Computed values

Compound & Space group & System & Functional & Calculated band gap [eV] & experiment \\
\hline
AlB2-type ScB2 & - & +2% [11-20] uniaxial strain, lateral dimensions fixed & PBEsol & 0.00 & unstrained ScB2 (P6/mmm): band gap = 0 eV (a metal, no gap) \\
Fe5Co4Pt & P4/mmm & - & MS2 & 0.00 & - \\
BaPbZr2O6 & Amm2 & - & WC & 3.43 & - \\
ordered Hf0.5Ti0.5S2 & P-4m2 & - & GW (G0W0 from PBE) & 0.98 & - \\